| Formula | System | Method | Remark | Result |
|---|---|---|---|---|
| amorphous In-Zn oxide (In:Zn = 5:1) | In atom (bonded to 6 O; 2.56 Å from the defect) at interstitial H (charge -1; as a hydroxyl; nearest metals Zn at 2.4 Å, In at 2.6 Å, In at 2.6 Å, In at 2.7 Å and In at 2.9 Å) | HSE06 on r2SCAN geometries | such values missed their lab check, which had only other elements; a learned potential made the glass; metals trap two of the electrons, and in HSE06 such forms are almost never as stable as charge +1; includes a lasting rearrangement of the glass | quadrupole coupling C_Q of ¹¹⁵In 253 MHz |
| amorphous In-Ga oxide (In:Ga = 2:1) | In atom (bonded to 5 O; to 6 O without the defect; 2.61 Å from the defect) at an O vacancy holding two H (charge +2; as one H on metal and a hydroxyl; the missing O was bonded to 1 In and 2 Ga; nearest metals Ga at 1.8 Å, Ga at 2.0 Å, In at 2.6 Å, In at 3.3 Å and In at 3.3 Å) | r2SCAN | such values missed their lab check, which had only other elements; a learned potential made the glass; includes a lasting rearrangement of the glass | quadrupole coupling C_Q of ¹¹⁵In 177 MHz; field-gradient asymmetry η 0.86 |